First-principles data

r2SCAN+rVV10 predicts that the reaction O-H* + O-Al(OMe)2* → (O)2Al(OMe)* + MeOH (later ligand exchange; following O-H* + Al(OMe)3 → O-Al(OMe)2* + MeOH; the grafted Al is bonded to one O and one OH of the surface) on amorphous SiO$_2$ with a surface OH density of 4.1 nm⁻² (1.45 nm² cell) (remark: one patch of a glass that a learned potential made) has a pre-reaction HOMO level of the slab relative to E$_{vac}$ of -6.61 eV, a slab ε$_{LUMO}$ referenced to the vacuum level (before reaction) of -1.88 eV and a transition-state shift in the cell's outward dipole with respect to the surface before the reaction step of 0.14 e Å. r2SCAN+rVV10 gives the etch step (*Ge)2(*GeBr)GeBr + MeOH(g) → (*Ge)2(*GeBr)Ge(OCH3) + HBr(g) (MeOH replacing Br) on germanium (100) surface in the 2×1 reconstruction with one bromine atom at each end of every dimer (1.28 nm² cell) (remark: its k-points omit Γ, so the gap may be too wide) an E$_{HOMO}$ (slab, before reaction, vs. vacuum) of -6.04 eV, a position of the slab's lowest empty level prior to reaction, with the vacuum level set to zero of -4.78 eV, a highest occupied energy level of the slab relative to vacuum after the reaction step and removal of any gaseous product of -5.87 eV and a vacuum-referenced energy of the slab's lowest unoccupied state after reaction and desorption of any volatile product of -4.59 eV. r2SCAN+rVV10 predicts that the reaction O-H* + O-Ta(NtBu)(NEt2)2* → (O)2Ta(NtBu)(NEt2)* + HNEt2 (later ligand exchange; following O-H* + Ta(NtBu)(NEt2)3 → O-Ta(NtBu)(NEt2)2* + HNEt2; the grafted Ta is bonded to one O and two OH of the surface) on (0001) surface of α-Al$_2$O$_3$, hydroxylated with 15.3 bridging OH per nm² (1.37 nm² cell) has a highest occupied level of the slab relative to the vacuum level after the reaction and removal of any gaseous product of -4.98 eV, an E$_{LUMO}$ − E$_{vac}$ of the slab after reaction, with any gaseous byproduct removed of -1.32 eV and a post-step minus pre-step surface dipole moment per cell (outward positive, any released gas excluded) of -0.20 e Å. r2SCAN+rVV10 gives the reaction N-H* + Zr(OMe)4 → N-Zr(OMe)3* + MeOH (first ligand exchange) on β-Si$_3$N$_4$(0001) surface with 6.0 NH$_2$/nm² and 6.0 NH/nm² (1.50 nm² cell) a pre-reaction HOMO level of the slab relative to E$_{vac}$ of -4.24 eV, a slab ε$_{LUMO}$ referenced to the vacuum level (before reaction) of -0.54 eV and a transition-state shift in the cell's outward dipole with respect to the surface before the reaction step of -0.08 e Å. r2SCAN+rVV10 gives the etch step (*Ge)(*Si)(*SiCl)SiCl + Cl2(g) → (*Si)(*SiCl)SiCl2 + *GeCl (Cl2 breaking the Si-Ge back bond; Ge in place of one of the site's Si neighbours) on Si(100)-(2×1), with one Cl on each dimer atom (1.18 nm² cell) (remark: its k-points omit Γ, so the gap may be too wide) an E$_{HOMO}$ (slab, before reaction, vs. vacuum) of -6.18 eV, a position of the slab's lowest empty level prior to reaction, with the vacuum level set to zero of -4.68 eV, a highest occupied energy level of the slab relative to vacuum after the reaction step and removal of any gaseous product of -6.25 eV and a vacuum-referenced energy of the slab's lowest unoccupied state after reaction and desorption of any volatile product of -4.64 eV. r2SCAN+rVV10 gives the reaction NH3 → NH2* + H* (dissociative adsorption) on bare monoclinic HfO2(-111) (1.31 nm² cell) a pre-reaction HOMO level of the slab relative to E$_{vac}$ of -6.86 eV, a slab ε$_{LUMO}$ referenced to the vacuum level (before reaction) of -2.34 eV and a transition-state shift in the cell's outward dipole with respect to the surface before the reaction step of 0.15 e Å. r2SCAN+rVV10 predicts that the etch step H2O2(g) → H2O (near the surface, with no covalent bond to it) + O (on a further Ge and its neighbour Si), with the surface's Ge-Si parted (the first reaction of H2O2 near the Si-Si back bond of (*GeH)(*Si)2SiH) on H-terminated Si$_{0.5}$Ge$_{0.5}$(100)-(2×1) with one H per dimer atom (near the site: one Si that starts bonded to Si at 2.35, Ge at 2.38, Ge at 2.40 and Ge at 2.41 Å, 1.22 nm² cell) (remark: its k-points omit Γ, so the gap may be too wide; one random arrangement of the alloy) has an E$_{HOMO}$ (slab, before reaction, vs. vacuum) of -5.06 eV and a position of the slab's lowest empty level prior to reaction, with the vacuum level set to zero of -3.38 eV. r2SCAN+rVV10 gives a neutral As atom on N's site in H-covered AlN(0001) (H on three top atoms in four, 1.00 nm² cell) (remark: includes a rearrangement of the surface; its k-points omit Γ, so the gap may be too wide) a highest occupied level of the slab (with As in the sixth atomic layer, relative to vacuum) of -8.15 eV and a lowest unoccupied level of the slab (with As in the sixth atomic layer, relative to vacuum) of -4.20 eV. r2SCAN+rVV10 predicts that the etch step HBr(g) → Br (on 1 Zr) + H (on 1 O) (HBr splitting its H-Br bond, starting over Zr and O) on monoclinic-phase ZrO$_2$(001) hydroxylated to 7.5 bridging OH per nm² (1.07 nm² cell) has an E$_{HOMO}$ (slab, before reaction, vs. vacuum) of -7.10 eV, a position of the slab's lowest empty level prior to reaction, with the vacuum level set to zero of -2.71 eV and a change in outward dipole moment per cell from the initial surface to the adsorbed products of -0.20 e Å. r2SCAN+rVV10 predicts that the reaction N-AlEt2* + NH2 → N-AlEt(CH2CH2)* + NH3 (hydrogen abstraction by a radical; following N-H* + AlEt3 → N-AlEt2* + C2H6; the grafted Al is bonded to one N and one NH2 of the surface) on (10-10)-oriented AlN functionalized with a single NH$_2$ at every surface Al site and a single H at every surface N site (0.93 nm² cell) has a highest occupied level of the slab relative to the vacuum level after the reaction and removal of any gaseous product of -4.02 eV, an E$_{LUMO}$ − E$_{vac}$ of the slab after reaction, with any gaseous byproduct removed of -1.60 eV and a post-step minus pre-step surface dipole moment per cell (outward positive, any released gas excluded) of -0.07 e Å. r2SCAN+rVV10 gives the etch step NF3(g) → F (on 1 Ga) + NF2 (on 1 Sb) (NF3 breaking its N-F bond) on clean (110) facet of GaSb (1.58 nm² cell) (remark: its k-points omit Γ, so the gap may be too wide) an E$_{HOMO}$ (slab, before reaction, vs. vacuum) of -5.12 eV and a position of the slab's lowest empty level prior to reaction, with the vacuum level set to zero of -3.79 eV. r2SCAN+rVV10 predicts that the etch step (*C)2(*CH)CH + HF(g) + HF(g) → (*C)2(*CH)CF + HF(g) + H2(g) (HF replacing H, with a second HF as the proton's relay) on mono-H-terminated diamond(100)-(2×1) with one H per dimer atom (1.01 nm² cell) (remark: its k-points omit Γ, so the gap may be too wide) has an E$_{HOMO}$ (slab, before reaction, vs. vacuum) of -4.66 eV, a position of the slab's lowest empty level prior to reaction, with the vacuum level set to zero of -0.30 eV, a highest occupied energy level of the slab relative to vacuum after the reaction step and removal of any gaseous product of -4.96 eV and a vacuum-referenced energy of the slab's lowest unoccupied state after reaction and desorption of any volatile product of -0.58 eV. r2SCAN+rVV10 predicts that the reaction O-H* + SiCl4 → O-SiCl3* + HCl (first ligand exchange) on hydroxylated bixbyite In$_2$O$_3$(111) at a bridging-OH density of 3.4 nm⁻² (1.78 nm² cell) has a pre-reaction HOMO level of the slab relative to E$_{vac}$ of -5.77 eV, a slab ε$_{LUMO}$ referenced to the vacuum level (before reaction) of -4.03 eV, a highest occupied level of the slab relative to the vacuum level after the reaction and removal of any gaseous product of -6.14 eV and an E$_{LUMO}$ − E$_{vac}$ of the slab after reaction, with any gaseous byproduct removed of -4.39 eV.